Computed values

Calculations on CrN in Immm with HSE06 yield a theoretical minimum vertical gap between the valence and conduction bands of 1.87 eV. Calculations on Mg2PdPt5 in Pbam with r²SCAN yield an imaginary part of the interband dielectric function at 3 eV of 11 and an imaginary part of the interband dielectric function at 5 eV of 4.7. Calculations on CoNiPd2 in P-1 with r²SCAN yield a DOS at E_F of 0.82 per eV per atom. Calculations on C16H17ClN4OS in P-1 with r²SCAN+SOC yield a r2SCAN band gap with spin-orbit coupling of 3.09 eV.